When a surface Ru atom (bonded to 9 Ru, and to Cl of the adsorbate; 1.2 Å below the adsorbate-free surface's top heavy atom; one of 2 alike) beside the adsorbed product of the step MoO2Cl2 → MoO2Cl* + Cl* on (0001) face of ruthenium with 25% of its hcp hollows filled by oxygen in a 2×2 superstructure (adsorbed at a surface density of 0.99 × 10¹⁴ per cm²) is calculated with r2SCAN+rVV10 (remark: the product may have lower forms), the Ru-Ru bond length (min) is 2.57 Å, the length of the longest ruthenium–ruthenium bond is 2.71 Å and the Ru–Cl(ads) bond length is 2.47 Å.